DFT results

At the DFT-r2SCAN level, HfO₂ (polar orthorhombic, No. 29) doped with Y and Mo on 6.25% and 3.12% of the cation sites respectively (σ = 0, single SQS configuration, Hf₂₉Y₂MoO₆₄) (remark: not checked against measurements) shows a Hill bulk modulus of 203 GPa and a Hill shear modulus of 110 GPa.
At the PBEsol on HSE06 geometries level, Mn(Ge) in diamond-cubic germanium in No. 227 (at the measured lattice, charge -2, spin 5/2, about Td symmetry, nucleus: Ge with 4 Ge at 2.44 to 2.45 Å, 8.0 Å from the atom with the most spin, mean of 12 alike) (remark: the isotropic part lacks core polarization) shows an isotropic ⁷³Ge hyperfine coupling a of -1.15 MHz and an axial ⁷³Ge hyperfine coupling b (A∥ = a + 2b) of -0.05 MHz.